Simulation summary

At the DFT-PBEsol level, LaRh6In5 (Cmmm) shows an electronic DOS in a window of about ±0.4 eV centered on the Fermi energy of 0.396 states/eV per atom, a G_VRH of 48.06 GPa, a Young's modulus (Voigt–Reuss–Hill average) of 130.6 GPa, a Poisson's ratio (Voigt–Reuss–Hill average) of 0.358, a polycrystalline longitudinal elastic wave velocity vl of 4.501 km s⁻¹ and a speed of sound (shear waves, polycrystal) of 2.114 km s⁻¹.

According to HSE06+D3(BJ), an ultrathin sheet of Mg2VBr6 (C2/m) (1 ML) has a conduction band minimum below the vacuum level of 2.3 eV.

At the DFT-PBEsol level, a Pt-on-Pd substitution in Sr2PdSn3 (Fmmm) (substitution level 1/4) shows an electronic DOS in a window of about ±0.4 eV centered on the Fermi energy of 0.451 states/eV per atom.

At the optPBE-vdW level, ordered Sc0.4In0.6N(11-20) surface (R3m) (5.2 Å slab) shows a VBM depth below vacuum of 4.6 eV.

At the vdW-DF3-opt2 level, a (110)-oriented film of MoIr (film thickness ~10 Å, {100}-oriented with respect to the parent cubic axes) shows an electronic DOS in a window of about ±0.2 eV centered on the Fermi energy of 1.020 states/eV per atom.

According to PET-OMat-S (machine-learned potential), ordered Sc4FeIn1.5Ga1.5 (I4/mmm) has a formation energy per atom of -0.4 eV atom⁻¹.

According to DFT-r2SCAN, the (10-10) surface of AgIn (P6/mmm) (13.1 Å film) has a work function of 4.1 eV.

According to DFT-r2SCAN, a Ti-on-Cr substitution (next to 8 Cr) in V3Cr4 (R-3) (substitution level 1/16) has an electronic DOS in a window of about ±0.4 eV centered on the Fermi energy of 1.013 states/eV per atom.